Computed values

We ran ωB97X-D3(BJ) on gaseous SbH2(OiPr) (name: dihydrido(isopropoxo)antimony) and found that its zero-point energy is 3.066 eV. When gaseous Sb(iPr)Cl2⁻ (doublet, anion of: dichloro(isopropyl)antimony) is calculated with ωB97X-D3(BJ), the zero-point energy is 2.594 eV. When gaseous GeMeEt (name: ethyl(methyl)germanium) is calculated with ωB97X-D3(BJ), the zero-point energy is 2.725 eV. When gaseous AsH2(OEt)⁺ (doublet, cation of: ethoxyarsine) is calculated with ωB97X-D3(BJ), the zero-point energy is 2.364 eV. We ran ωB97X-D3(BJ) on gaseous ZnMe(GeH3)⁺ (doublet, cation of: (germyl)(methyl)zinc) and found that its zero-point energy is 1.570 eV. We ran ωB97X-D3(BJ) on gaseous Co(MeCp)2⁻ (triplet, anion of: bis(methylcyclopentadienyl)cobalt) and found that its zero-point energy is 5.974 eV. When gaseous ScCl⁺ (doublet, cation of: scandium monochloride) is calculated with ωB97X-D3(BJ), the zero-point energy is 0.030 eV and the harmonic wavenumber is 491 cm-1. When gaseous InHEt2⁺ (doublet, cation of: diethylhydridoindium) is calculated with ωB97X-D3(BJ), the zero-point energy is 3.658 eV. We ran ωB97X-D3(BJ) on gaseous W(PF3)2⁺ (quartet, cation of: bis(trifluorophosphine)tungsten) (remark: a ground state's spin is unsure) and found that its zero-point energy is 0.602 eV. We ran ωB97X-D3(BJ) on gaseous Zr(OH)3⁺ (singlet, cation of: trihydroxozirconium) and found that its zero-point energy is 1.063 eV, its lowest harmonic wavenumber is 112 cm-1 and its highest harmonic wavenumber is 3918 cm-1. When gaseous Cu(O2CH)2⁺ (singlet, cation of: bis(formato)copper) is calculated with ωB97X-D3(BJ), the zero-point energy is 1.332 eV. We ran ωB97X-D3(BJ) on gaseous PtBr⁻ (singlet, anion of: platinum monobromide) and found that its zero-point energy is 0.015 eV and its harmonic wavenumber is 249 cm-1. When gaseous imidazole is calculated with ωB97X-D3(BJ), the zero-point energy is 1.960 eV. We ran ωB97X-D3(BJ) on gaseous HfCp(OMe)3⁻ (doublet, anion of: (cyclopentadienyl)trimethoxohafnium) (remark: the ion is at best metastable) and found that its zero-point energy is 5.622 eV. We ran ωB97X-D3(BJ) on gaseous OBr2⁺ (doublet, cation of: oxygen dibromide) and found that its zero-point energy is 0.088 eV. We ran ωB97X-D3(BJ) on gaseous ZrF3(NH2)⁻ (doublet, anion of: amidotrifluorozirconium) and found that its zero-point energy is 0.793 eV, its lowest harmonic wavenumber is 84 cm-1 and its highest harmonic wavenumber is 3661 cm-1. When gaseous SeMe2⁺ (doublet, cation of: dimethylselenium) is calculated with ωB97X-D3(BJ), the zero-point energy is 2.021 eV. We ran ωB97X-D3(BJ) on gaseous ZnEt(OtBu) (name: (tert-butoxo)(ethyl)zinc) and found that its zero-point energy is 5.196 eV. We ran ωB97X-D3(BJ) on gaseous TaO(OMe) (name: methoxooxotantalum) and found that its zero-point energy is 1.220 eV, its lowest harmonic wavenumber is 82 cm-1 and its highest harmonic wavenumber is 3153 cm-1. We ran ωB97X-D3(BJ) on gaseous BiBr2⁺ (singlet, cation of: bismuth dibromide) and found that its zero-point energy is 0.040 eV. We ran ωB97X-D3(BJ) on gaseous HCS (name: thioformyl radical) and found that its zero-point energy is 0.325 eV. We ran ωB97X-D3(BJ) on gaseous SiF3(OH)⁻ (doublet, anion of: trifluoro(hydroxy)silane) (remark: the ion is at best metastable) and found that its zero-point energy is 0.599 eV, its lowest harmonic wavenumber is 184 cm-1 and its highest harmonic wavenumber is 3904 cm-1. We ran ωB97X-D3(BJ) on gaseous IrCl3 (name: iridium trichloride) and found that its zero-point energy is 0.098 eV. We ran ωB97X-D3(BJ) on gaseous TeCl(SMe)⁺ (doublet, cation of: chloro(methanethiolato)tellurium) and found that its zero-point energy is 1.109 eV, its lowest harmonic wavenumber is 29 cm-1 and its highest harmonic wavenumber is 3210 cm-1. When gaseous In(allyl)Me2⁻ (doublet, rearranged, anion of: (allyl)dimethylindium) is calculated with ωB97X-D3(BJ), the zero-point energy is 3.757 eV. When gaseous MoMe6 (name: hexamethylmolybdenum) is calculated with ωB97X-D3(BJ), the zero-point energy is 5.978 eV. We ran ωB97X-D3(BJ) on gaseous RhF2(OH) (name: difluoro(hydroxo)rhodium) and found that its zero-point energy is 0.472 eV, its lowest harmonic wavenumber is 168 cm-1 and its highest harmonic wavenumber is 3785 cm-1. When gaseous Si(NH2)(NMe2) (name: amido(dimethylamido)silicon) is calculated with ωB97X-D3(BJ), the zero-point energy is 2.984 eV. We ran ωB97X-D3(BJ) on gaseous Cr(CO)6 (name: hexacarbonylchromium) and found that its zero-point energy is 1.408 eV. We ran ωB97X-D3(BJ) on gaseous TaO⁻ (triplet, anion of: tantalum monoxide) and found that its zero-point energy is 0.059 eV and its harmonic wavenumber is 952 cm-1. We ran ωB97X-D3(BJ) on gaseous BOF2⁺ (triplet, cation of: difluorooxoboron) and found that its zero-point energy is 0.287 eV. When gaseous AlMe2(CH2Ph)⁺ (doublet, cation of: (benzyl)dimethylaluminium) is calculated with ωB97X-D3(BJ), the zero-point energy is 5.171 eV.